| crystal | case | theory | remark | result |
|---|---|---|---|---|
| pyridine adsorbed on hydroxylated tetragonal SrTiO3(001), SrO-ended, with 3.3 OH that bridge two Sr and 3.3 lattice OH per nm² | undissociated, 0.83 molecules/nm² | HSE06-D3//r2SCAN+rVV10 | not checked against measurements; the real surface's reconstruction is left out; the surface is metastable, as it has a lower form | adsorption energy E$_{ads}$ (negative = exothermic) -0.86 eV |
| SiH$_{2}$Cl$_{2}$ adsorbed on (111)-oriented, Ni/Si-terminated NiSi after prior adsorption of 2.6 PF$_{3}$ per nm² | slab cell with a surface area of 1.16 nm² | rev-vdW-DF2 | this method missed its lab check on clean surfaces | E$_{ads}$ (negative if bound) -0.36 eV; ΔΔE_ads vs. clean surface (positive = weaker binding) 0.04 eV |
| Mo(CO)6 on free-standing single-layer h-BN | non-dissociative adsorption, θ = 0.74 nm⁻² | RPBE-D3//r2SCAN+rVV10 | not checked against measurements | adsorption energy E$_{ads}$ (negative = exothermic) -0.35 eV |
| acetic acid adsorbed on bare Ni(100) | coverage 1.04 per nm², intact | r2SCAN+rVV10 | this method missed its lab check | adsorption energy E$_{ads}$ (negative = exothermic) -1.32 eV |
| CH4 adsorbed on bare anatase TiO2(001) | coverage 0.78 per nm², intact | rev-vdW-DF2//r2SCAN+rVV10 | the real surface's reconstruction is left out; the surface is metastable, as it has a lower form | adsorption energy E$_{ads}$ (negative = exothermic) -0.14 eV |
| AsH$_{3}$ on an initially clean (110) surface of In$_{0.5}$Ga$_{0.5}$As | undissociated, 0.69 molecules/nm² | HSE06-D3//r2SCAN+rVV10 | the same calculation in r2SCAN+rVV10 missed its lab check; the alloy is an ordered stand-in | adsorption energy E$_{ads}$ (negative = exothermic) -0.82 eV |
| InMe3 adsorbed on Ge(111), with one Cl on each top Ge atom | undissociated, 0.80 molecules/nm² | HSE06-D3//r2SCAN+rVV10 | not checked against measurements | adsorption energy E$_{ads}$ (negative = exothermic) -0.48 eV |
| AsH$_{3}$ adsorbed on a freestanding MoS$_{2}$ monolayer with one S vacancy per 16 top-layer S sites | undissociated, 0.72 molecules/nm² | rev-vdW-DF2//r2SCAN+rVV10 | not checked against measurements | adsorption energy E$_{ads}$ (negative = exothermic) -0.24 eV |
| H$_{2}$O on C$_{6}$H$_{6}$-precovered Mo(110) (1.7 C$_{6}$H$_{6}$/nm²) | slab cell with a surface area of 1.75 nm² | optB88-vdW//rev-vdW-DF2 | the same calculation in rev-vdW-DF2 missed its lab check on clean surfaces | E$_{ads}$ (negative if bound) -0.65 eV |
| ZnEt2 adsorbed on bare Ru(10$\bar{1}$0) | undissociated, 1.09 molecules/nm² | rev-vdW-DF2 | the same calculation in r2SCAN+rVV10 missed its lab check; at best metastable, as a reacted form is lower in r2SCAN+rVV10 | adsorption energy E$_{ads}$ (negative = exothermic) -2.53 eV |
| SiCl$_{3}$N(C(CH$_{3}$)(NCH$_{3}$))(CH$_{3}$) adsorbate on Co–Si-terminated CoSi$_{2}$(110) | - | RPBE//rev-vdW-DF2 | the same calculation in rev-vdW-DF2 missed its lab check; a lower, chelated state may have been missed | E$_{ads}$ (negative if bound) 0.46 eV; formation energy, gas references CH$_{4}$, NH$_{3}$, SiH$_{4}$, HCl and H$_{2}$ 3.39 eV |
| hydroxylated α-Al$_{2}$O$_{3}$(0001) with 5.1 terminal OH and 5.1 bridging OH per nm², with ZrCl$_{4}$ adsorbed | undissociated, 0.73 molecules/nm² | ωB97M-V//r2SCAN+rVV10 | not checked against measurements; a bond of the surface opens | adsorption energy E$_{ads}$ (negative = exothermic) -2.16 eV |
| Si$_{3}$H$_{8}$ on Ni-terminated δ-Ni$_{2}$Si(100) (b < a < c setting) with 13.4 Si nm⁻² preadsorbed | slab cell with a surface area of 1.05 nm² | optB88-vdW//rev-vdW-DF2 | the same calculation in rev-vdW-DF2 missed its lab check on clean surfaces | E$_{ads}$ (negative if bound) -0.72 eV |
| SOCl$_{2}$ on Si(111) whose top Si atoms each carry one H | undissociated, 0.87 molecules/nm² | rev-vdW-DF2//r2SCAN+rVV10 | not checked against measurements; at best metastable, as a reacted form is lower in r2SCAN+rVV10 | adsorption energy E$_{ads}$ (negative = exothermic) -0.29 eV |
| Zr(NMe2)4 adsorbed on fluorinated rutile SnO2(110), with 4.7 terminal F and 4.7 bridging F per nm² | coverage 0.78 per nm², intact | RPBE-D3//r2SCAN+rVV10 | not checked against measurements; a lower structure may have been missed; depends on the slab's thickness; at best metastable, as a reacted form is lower in r2SCAN+rVV10 | adsorption energy E$_{ads}$ (negative = exothermic) -3.08 eV |
| AlI$_{3}$ adsorbed on the Al/Sc-terminated (111) surface of Al$_{3}$Sc at an acetylacetonate precoverage of 2.5 nm⁻² | 2.03 nm² cell, acac: acetylacetonate | RPBE//rev-vdW-DF2 | the same calculation in rev-vdW-DF2 missed its lab check on clean surfaces; the layer rearranges into a higher form than its reference, and a lower one may exist; an adsorbed state may be short-lived | E$_{ads}$ (negative if bound) 1.01 eV |
| CO adsorbate on the Si-terminated (021) surface of ZrSi$_{2}$ (axis setting c < a < b) | - | optB88-vdW//rev-vdW-DF2 | the same calculation in rev-vdW-DF2 missed its lab check | E$_{ads}$ (negative if bound) -1.12 eV; E$_{f}$ [CH$_{4}$(g)/H$_{2}$O(g)/H$_{2}$(g) reference] 1.52 eV |
| (CH3)2NNH2 adsorbed on Rh(111) precovered with 2.5 Me-amd per nm² | 1.57 nm² cell, Me-amd: N,N'-dimethylacetamidinate | optB88-vdW//rev-vdW-DF2 | the same calculation in rev-vdW-DF2 missed its lab check on clean surfaces | E$_{ads}$ (negative if bound) -1.12 eV |
| HF adsorbed on Si-terminated PtSi(011) (axes b < a < c) precovered with 5.1 F per nm² | slab cell with a surface area of 1.58 nm² | optB88-vdW//rev-vdW-DF2 | the same calculation in rev-vdW-DF2 missed its lab check on clean surfaces | E$_{ads}$ (negative if bound) -0.28 eV; ΔΔE_ads vs. clean surface (positive = weaker binding) -0.03 eV |
| Cl(ads) on WSi$_{2}$(112) (tetragonal, Si termination, Si precoverage 12.1 nm⁻²) | slab cell with a surface area of 1.24 nm² | r2SCAN+rVV10//rev-vdW-DF2 | the same calculation in rev-vdW-DF2 missed its lab check on clean surfaces; the surface itself rearranges | E$_{ads}$ (negative if bound) -3.51 eV; ΔΔE_ads vs. clean surface (positive = weaker binding) 0.42 eV |
| atomic I adsorbed on Al/Ni-terminated NiAl(110) precovered with 7.5 I per nm² | slab cell with a surface area of 0.94 nm² | r2SCAN+rVV10//rev-vdW-DF2 | the same calculation in rev-vdW-DF2 missed its lab check on clean surfaces; the layer rearranges into a higher form than its reference, and a lower one may exist | E$_{ads}$ (negative if bound) -1.54 eV; ΔΔE_ads vs. clean surface (positive = weaker binding) 1.36 eV |
| H2O2 adsorbed on bare hexagonal La2O3(0001) | coverage 0.83 per nm², intact | r2SCAN+rVV10 | at best metastable, as a reacted form is lower in r2SCAN+rVV10 | adsorption energy E$_{ads}$ (negative = exothermic) -1.02 eV |
| Al(N(CH3)2)Cl2 adsorbed on Al/Cu-terminated η2-CuAl(001) (axes b < c < a) | - | r2SCAN+rVV10//rev-vdW-DF2 | the same calculation in rev-vdW-DF2 missed its lab check | E$_{ads}$ (negative if bound) -2.87 eV; formation energy (reference states: Al(s), CH$_{4}$(g), NH$_{3}$(g), HCl(g), H$_{2}$(g)) -3.25 eV |
| AlH3(N(CH3)3) adsorbed on Al/Rh-terminated RhAl(110) precovered with 15.8 Al per nm² | slab cell with a surface area of 1.01 nm² | optB88-vdW//rev-vdW-DF2 | the same calculation in rev-vdW-DF2 missed its lab check on clean surfaces; the surface itself rearranges; an adsorbed state may be short-lived | E$_{ads}$ (negative if bound) -1.37 eV |
| MoF6 adsorbed on bare bixbyite Y2O3(111) | coverage 0.52 per nm², intact | ωB97M-V//r2SCAN+rVV10 | not checked against measurements; at best metastable, as a reacted form is lower in r2SCAN+rVV10 | adsorption energy E$_{ads}$ (negative = exothermic) -3.33 eV |
| NF$_{3}$ adsorbed on W(110)-(2×1)-O with 0.5 ML O in threefold hollows | undissociated, 0.88 molecules/nm² | rev-vdW-DF2 | not checked against measurements; at best metastable, as a reacted form is lower in r2SCAN+rVV10 | adsorption energy E$_{ads}$ (negative = exothermic) -0.19 eV |
| NO adsorbate on the Si/Ti-terminated Ti$_{5}$Si$_{3}$(0001) facet | - | r2SCAN+rVV10//rev-vdW-DF2 | the same calculation in rev-vdW-DF2 missed its lab check; run without spin, with rev-vdW-DF2's change with spin added; the program warned about an electronic state | E$_{ads}$ (negative if bound) -4.82 eV; E$_{f}$ [NH$_{3}$(g)/H$_{2}$O(g)/H$_{2}$(g) reference] -0.36 eV |
| N$_{2}$O adsorbed on OH/H$_{2}$O-terminated GaN(0001), 3 OH and 1 H$_{2}$O per 4 top Ga atoms | undissociated, 0.95 molecules/nm² | ωB97M-V//r2SCAN+rVV10 | not checked against measurements; the slab has an unscreened polarization field; the surface is metastable, as it has a lower form | adsorption energy E$_{ads}$ (negative = exothermic) -0.25 eV |
| atomic N adsorbed on AlN(10-10), with one NH2 on each top Al and one H on each top N | adsorbate surface density 1.08 × 10¹⁸ m⁻² | r2SCAN+rVV10 | not checked against measurements; at best metastable, as a reacted form is lower in r2SCAN+rVV10 | adsorption energy E$_{ads}$ (negative = exothermic) -0.19 eV; adsorption energy relative to ½ N$_{2}$ 4.61 eV |
| SiH(NMe2)3 adsorbed on hydroxylated bixbyite In2O3(111), with 3.4 bridging OH per nm² | undissociated, 0.56 molecules/nm² | HSE06-D3//r2SCAN+rVV10 | not checked against measurements; at best metastable, as a reacted form is lower in r2SCAN+rVV10 | adsorption energy E$_{ads}$ (negative = exothermic) -1.26 eV |
| GaMe3-adsorbed clean Re(0001) slab | undissociated, 0.95 molecules/nm² | r2SCAN+rVV10 | this method missed its lab check; at best metastable, as a reacted form is lower in r2SCAN+rVV10 | adsorption energy E$_{ads}$ (negative = exothermic) -1.87 eV |
| MoO2Cl2 adsorbed on Cu(100), with half a layer of Cl in fourfold hollows (c(2×2)) | coverage 0.99 per nm², intact | r2SCAN+rVV10 | not checked against measurements | adsorption energy E$_{ads}$ (negative = exothermic) -0.43 eV |